Simulation summary

Compound; Case; Theory; Remark; Hole capture cross section by direct multiphonon emission at 300 K for the defect in charge state +1 [cm²]
baddeleyite-type hafnium dioxide; H interstitial defect adjacent to Hf-site La, N↑ − N↓ equivalent to 2 μB at q = +2 and 1 μB at q = +1; HISS + one-dimensional multiphonon theory with HSE06 coupling; "the same atoms are lower as another defect; the host also self-traps holes; from an extrapolated curve; such values missed their lab check badly, and real capture can be far faster"; 2.1e-17